Simulation summary

* ordered Ti3RuZn0.5Cd1.5 in I4mm, no. 107: r2SCAN-L (remark: doubtful: it includes the strain energy of another functional's geometry) energy of mixing from Ti3RuZn2 and Ti3RuCd2 in the P4/mmm structure 56.65 meV/atom